Within ωB97M-V//ωB97X-D3(BJ), gaseous MoBr(CO)2⁻ (anion of: bromodicarbonylmolybdenum) is found to have a GS spin multiplicity of 3. Within r²SCAN + T-matrix and Boltzmann transport, N incorporated on the Ge sublattice in zinc-blende GeSi [F-43m] (chemically ordered cell, 1E20 defects/cc, each of charge -1, N relaxes away from the substitutional site, carrier scattering of phonons omitted) (remark: this method missed its lab check on dopants that give free carriers; the real, disordered material conducts heat much less well; its structure depends on the supercell's size) is found to have a mean phonon-defect scattering rate τ⁻¹ at 0.5 THz from the force-constant perturbation VK alone of 0.13 ns⁻¹, a mean phonon-defect scattering rate τ⁻¹ at 1 THz from the force-constant perturbation VK alone of 3.2 ns⁻¹, a mean phonon-defect scattering rate τ⁻¹ at 1.5 THz from the force-constant perturbation VK alone of 48 ns⁻¹, a mean phonon-defect scattering rate τ⁻¹ at 2 THz from the force-constant perturbation VK alone of 230 ns⁻¹, a mean phonon-defect scattering rate τ⁻¹ at 3 THz from the force-constant perturbation VK alone of 62 ns⁻¹ and a mean phonon-defect scattering rate τ⁻¹ at 4 THz from the force-constant perturbation VK alone of 90 ns⁻¹.